amorphous Si3N4 surface with 4.3 NH2 nm⁻² and 4.3 NH nm⁻², tricarbonyl(trimethylenemethane)ruthenium adsorbed, cell footprint 1.16 nm² / r²SCAN+rVV10 (remark: one patch of a glass that a learned potential made; the slab has a lower form) / nearest-neighbour distance from the molecule's H to surface N: 2.42 Å / Bader charge of the adsorbate: -0.03 e